compound & symmetry & theory & result & measured \\
\hline
In$_2$Te$_5$(I) & - & r2SCAN+rVV10 & density 5.87 g/cm³; energy above competing phases -6 meV/atom; cohesive energy 2.85 eV/atom & - \\
Ti$_3$Si & P4$_2$/n & r²SCAN & density 4.35 g/cm³; energy above competing phases 8 meV/atom; cohesive energy 5.21 eV/atom; states at Fermi level 0.69 per eV per atom & - \\
Cs$_3$PrN$_2$ & P$\bar{4}$2$_1$m & r²SCAN & density 2.50 g/cm³; energy above competing phases 187 meV/atom; states at Fermi level 0.71 per eV per atom & - \\
Hf2TaC3 & P63/mmc & r²SCAN & density 13.28 g/cm³; cohesive energy 8.18 eV/atom; states at Fermi level 0.469 per eV per atom & - \\
NiAs-type NiTe & P6$_3$/mmc & r2SCAN+rVV10 & density 8.59 g/cm³; cohesive energy 3.88 eV/atom; states at Fermi level 0.65 per eV per atom & density = 8.5 g/cm³ (NiAs type, X-ray density, X-ray powder diffraction), cohesive energy = 660 kJ/mol (heats of formation) \\
Co3O2F4 & P21 & r²SCAN & density 4.93 g/cm³; energy above competing phases 21 meV/atom; cohesive energy 4.45 eV/atom & - \\
Ta2MoC2 & P63/mmc & r²SCAN & density 12.99 g/cm³; energy above competing phases 187 meV/atom; cohesive energy 7.73 eV/atom; states at Fermi level 0.32 per eV per atom & - \\
CuO$_2$ & Pa$\bar{3}$ & r2SCAN+U & density 5.88 g/cm³; energy above competing phases 396 meV/atom & - \\